DFT results

## reaction of [Pb(H$_{2}$O)$_{6}$]²⁺ with H$_{2}$PO$_{4}$⁻ in water to give [Pb(H$_{2}$PO$_{4}$)(H$_{2}$O)$_{4}$]⁺ and 2 H$_{2}$O, ligand, in any protonation state: phosphate
LC-ωPBE-D3(BJ)/SMD//B3LYP-D4 with no outer waters results
remark: the same calculation in ωB97M-V/SMD missed its lab check; the method's mean absolute error on like measurements is 8.8 log units
log K for binding at 25 °C: 6.3

## TiN(111) slab capped by a complete O plane in place of the next N plane, with one O–H bond per three capping O atoms, O atom (in ClMoO2; bonded to Mo; accepting an H bond from O; one of 2 alike) of the adsorbed product of the step O-H* + MoO2Cl2 → O-MoO2Cl* + HCl, adsorption density 1.08 nm⁻²
RPBE ΔSCF on r²SCAN+rVV10 geometries results
remark: not checked against measurements; an idealized termination; the product may have lower forms
ΔBE(O 1s) vs. O bonded to Mo in MoO$_{2}$Cl$_{2}$(g) (adsorbate-free surface work function Φ added): -4.50 eV

## a-SiN:H ([H] = 20 at.%, cell composition Si$_{44}$N$_{62}$H$_{26}$), one HF molecule
rev-vdW-DF2 on r²SCAN+rVV10 geometries results
remark: not checked against measurements; the glass is a bond-switching model; for the intact gas, which may also react with the glass
median over 5 cells of the minimum solution energy (relative to the free gas, negative if bound): -0.71 eV

## L21 Pd$_{2}$ScAl
HSE results
remark: not checked against measurements; the lattice has imaginary phonons at 295 K in one or more functionals
ρ₀λ product (constant mean free path approximation): 9.51 ×10⁻¹⁶ Ω m²